{"formula": "rhombohedral CuTaO3", "sg": "R-3c", "xc": "r2SCAN+rVV10", "bulk modulus [GPa]": 242}